Simulation summary

r2SCAN gives a free-standing 0.73 nm thick (100) film of PtAl (P213) (6 atomic layers, both faces Al/Pt-terminated and cut 0.92 Å above the next Al/Pt layer, with 4.2 F atoms/nm² adsorbed in an ordered layer on the top face) a z(F) − z(highest film atom) of 1.58 Å and a shortest F(ads)–Al interatomic distance of 1.67 Å.